Calculated properties

r2SCAN meta-GGA predicts that In4GaAsSb4 (Imm2) ((001) biaxial strain, ε = -1.2%) has a strain energy of 2.101 meV atom⁻¹ and an average in-plane stress (tensile positive) of -0.870 GPa.
PET-OMAD-S (machine-learned potential) predicts that MgIn2GeN4 (I-42m) ((100) biaxial strain, ε = -1.5%) has a strain energy of 3.470 meV atom⁻¹ and an average in-plane stress (tensile positive) of -2.766 GPa.